Within LDA, ordered W0.25Mo0.75O2 [No. 187] (+2% uniaxial strain along [1-100]) is found to have a hole eff. mass (directional harmonic avg.) of 0.510 mₑ.